At the r2SCAN level, cubic ZnS (space group F-43m) (in tension along [110], other stresses relaxed) shows a Young's modulus (at small strain) of 99 GPa.

According to HSE06-D3(BJ) on r2SCAN+rVV10 geometries, monolayer PtSSe on monolayer PtS2, Se-Pt-S from the bottom, in the stacking halfway between AbC AcB and AbC BaC (sites lettered from the bottom, anions in capitals, strained to a common lattice) (remark: not checked against measurements) has an electrostatic potential step (vacuum above minus below) of -684.7 mV.

At the binary-encounter-Bethe (BEB) theory on G0W0 levels//ωB97X-D3(BJ) level, gaseous Mg(EtCp)F (name: (ethylcyclopentadienyl)fluoromagnesium) (remark: not checked against measurements) shows an electron energy at the peak of the ionization cross section of 74 eV.

According to r2SCAN on r2SCAN+rVV10 geometries, a surface C atom (bonded to 3 H, and to C of the adsorbate; 1.7 Å above the adsorbate-free surface's top heavy atom) beside reacted butanal (turned into C5H11O (with CH3 from the slab, on Si)) on OSiMe3- and OH-terminated amorphous SiO2 (2.1 and 2.1 per nm², respectively) (coverage 0.69 per nm²) (remark: one small patch, and a learned potential made the glass; the surface is metastable, as it has a lower form; other products may be lower) has a Bader charge of C (ground state) of 0.06 e and a Bader charge of C (with the core hole, counting its charge) of -1.09 e.

At the LAK on r2SCAN geometries level, an O atom (bonded to 2 In, 1 Ga and 1 Zn; 3.88 Å from the defect) at an O vacancy holding two H (charge 0; as two H on metals; the missing O was bonded to 3 Ga and 1 Zn; nearest metals Ga at 1.7 Å, Ga at 2.0 Å, Ga at 2.4 Å, Zn at 2.7 Å and Ga at 3.5 Å) in amorphous In-Ga-Zn-O (In:Ga:Zn = 1:4:1) (remark: such values missed their lab check; a learned potential made the glass; the sign means little, as η is near 1) shows a quadrupole coupling C_Q of ¹⁷O of -3.04 MHz.

According to LDA, perovskite CaTiO3 with 2 In for Ti and 1 O vacancy in 8 formula units (lowest arrangement found, stress-free, space group P1, pseudocubic axes a ≤ b ≤ c, single domain at 0 K and fixed strain) (remark: the same calculation in r2SCAN+rVV10 missed its lab check; the cell is polar, so this may be a frozen ferroelectric's response; r2SCAN+rVV10 overestimates undoped CaTiO3's permittivity) has a lowest principal static permittivity of 61.4, a middle principal static permittivity of 65.9 and a highest principal static permittivity of 71.7.

At the HSE06 ΔSCF on r2SCAN+rVV10 geometries level, a C atom (bonded to 3 H and C; one of 4 alike) of intact adsorbed Si(OEt)4 on OH-terminated amorphous Al2O3 (7.2 OH nm⁻²) (coverage 0.45 per nm²) (remark: its lab check passed, but had no case like this; one small patch, and a learned potential made the glass; the surface is metastable, as it has a lower form) shows a core-level C 1s binding energy (from the vacuum level of the adsorbate-free surface, calibrated to one measured line) of 290.53 eV.

According to r2SCAN+rVV10//rev-vdW-DF2, *CH2CH2N(CH2)CH2 → *CH2CHN(CH2)CH2 + *H on Ni2Al3(10-11) (Al-terminated) (remark: the same calculation in rev-vdW-DF2 missed its lab check) has an activation barrier from the adsorbed reactant of 1.04 eV.

According to HISS, a vacancy–oxygen defect pair (V_As–O_As) in GaAs (net spin 1 μB at charge +1 and 0 μB at charge 0, in a metastable form at charge +1) (remark: one charge is never the lowest (negative U); other motions may carry the capture; one vibration describes it poorly; from an extrapolated curve; such barriers missed their lab check, and real ones can be far lower) has a Marcus capture barrier (electron capture at charge +1) of 0.17 eV.

At the HISS level, regular Al-O bonding site near the all-amorphous interface of Al2O3 on SiO2 (0.6 Å into the amorphous Al2O3 from interface 1, total charge 0, reaction: among the atoms of Al-O + HF, a step that breaks Al-O, Al-O, Al-F and O-H and forms Al-F, Al-F, O-H and O-H) (remark: one path at one site in one model; not checked against measurements) shows an energy of the initial state relative to the neutral site alone and HF in the gas of -1.10 eV and an energy of the final state relative to the neutral site alone and HF in the gas of -0.75 eV.

At the r2SCAN+rVV10 level, a C atom (in C9H21O3Ti; bonded to 3 H and C; one of 6 alike) of the adsorbed product of the step O-H* + Ti(OiPr)4 → O-Ti(OiPr)3* + iPrOH on hydroxylated (0001) surface of wurtzite ZnO with 5.6 bridging OH groups per nm² (coverage 0.92 per nm²) (remark: the slab has an unscreened polarization field; the product may have lower forms) shows a bond length C-H of 1.09 Å, a bond length C-C of 1.52 Å and a height above the adsorbate-free surface's top heavy atom of 3.3 Å.

At the r2SCAN+rVV10 on rescaled r2SCAN geometries level, diffusion of interstitial bromine in cubic W (space group Pm-3n) (remark: not checked against measurements; the small cell strains the saddle, raising its energy) shows a migration barrier for diffusion in three dimensions (without zero-point energy) of 0.77 eV and a migration barrier for diffusion in three dimensions (with zero-point energy from r2SCAN) of 0.76 eV.